cubic cobalt disilicide in Fm-3m, substitutional Sc on the Si site / r²SCAN / Bader charge on Sc 1.46 e / magnetic moment on the Sc atom 0 μB / relaxation volume 10.1 Å³ / shortest Sc-Co interatomic distance 2.41 Å / shortest Sc-Si interatomic distance 2.73 Å
amorphous Ga-Zn-O with Ga:Zn = 1:1, Zn atom (bonded to 4 O; 3.63 Å from the defect) at an O vacancy (charge 0; the missing O was bonded to 1 Ga and 3 Zn; nearest metals Zn at 1.6 Å, Ga at 1.6 Å, Zn at 1.8 Å, Ga at 3.0 Å and Zn at 3.0 Å) / HSE06 on r²SCAN geometries (remark: such values missed their lab check; a learned potential made the glass) / ⁶⁷Zn quadrupole coupling constant (C_Q) 15.5 MHz
reaction Si2H6* → 2 SiH3* on Ni/Si-terminated NiSi(111) precovered with 0.6 iPr-dad per nm², 1.54 nm² cell, iPr-dad: 1,4-diisopropyl-1,4-diazabutadiene / harmonic transition-state theory on optB88-vdW//rev-vdW-DF2 (remark: the same calculation in rev-vdW-DF2 missed its lab check on clean surfaces' barriers; an adsorbed state may be short-lived) / log10 of the forward rate constant in s⁻¹ at 200 °C 7.5 / log10 of the forward rate constant in s⁻¹ at 300 °C 8.4 / log10 of the forward rate constant in s⁻¹ at 400 °C 9.0
interstitial H atom close to the interface of a-Al2O3 with bixbyite-type In2O3(001), 0.4 Å into the amorphous Al2O3 from interface 2, bonded to 1 O at charge +1, bonded to 1 In at charge -1, Fermi level at the VBM of bixbyite In2O3, against H2 molecules / r²SCAN (remark: one site in one model; not checked against measurements) / E_f (q = +1) -2.66 eV / E_f (q = -1) 4.24 eV
hexagonal molybdenum monophosphide in P-6m2, vacancy-mediated Bi diffusion, replacing phosphorus, with a phosphorus-site vacancy as its partner / r²SCAN (remark: not checked against measurements; activation energies built on it missed their lab check) / in-plane migration barrier, (001) plane 2.62 eV / upper bound on the barrier to 3D long-range migration, Em 3.56 eV / energy of the highest solute–vacancy exchange transition state above the lowest-energy solute–vacancy pair 2.62 eV
N migration toward the Si/Ti-terminated (210) face of TiSi from just beneath it, axes b < c < a, the most weakly bound atom of an adsorbed layer of 5.1 N atoms/nm² (5 per cell), with the others left on the surface, from its most stable site 2.15 to 4.3 Å deep to that up to 2.15 Å deep / r²SCAN+rVV10 on rescaled rev-vdW-DF2 geometries (remark: not checked against measurements) / overall energy barrier without zero-point correction 1.08 eV
antiparallel MgCl2-on-ZrS2 bilayer along the AbC AcB → AbC BaC sliding path, stacking sequence read from the bottom up, capital letters denote anions, lattice-matched by strain / r²SCAN+rVV10 (remark: not checked against measurements) / lattice parameter 3.654 Å / equibiaxial strain in the ZrS2 layer -0.63 % / equibiaxial strain in the MgCl2 layer 1.13 % / shift in the vacuum electrostatic potential step, Δ(V_above − V_below) -6.5 mV / switchable 2D polarization (half the absolute change in out-of-plane dipole moment per unit area) 0.029 pC/m / interlayer binding energy in AbC AcB stacking 13.18 meV/Å²
interstitial C atom close to the interface between SiO2 and 4H-SiC(1-100), at a depth of 5.1 Å in amorphous SiO2 from interface 2, first shell of 1 O + 1 Si for defect charge +2 and 1 O + 2 Si for -2 / r²SCAN (remark: one site in one model; a metastable level in HSE06; includes a wider rearrangement of the stack; the defect moves or rebonds away from this site; not converged with the cell's size; the same calculation in HSE06 missed its lab check) / position of the +2/+1 charge transition level relative to the valence-band maximum of 4H-SiC 0.72 eV